Calculated properties

r²SCAN gives hexagonal C1 Cd1 Ti2 (space group P6_3/mmc, #194) an elastic constant C11 of 278 GPa, an elastic constant C12 of 77.0 GPa, an elastic constant C13 of 48.9 GPa, an elastic constant C33 of 224 GPa and an elastic constant C44 of 41.4 GPa.
r²SCAN predicts that monoclinic Fe1 Mo1 Ni1 (space group C2/m, #12) has an average QTAIM charge of Mo of 0.39 e, an average QTAIM charge of Fe of 0.03 e and an average QTAIM charge of Ni of -0.42 e.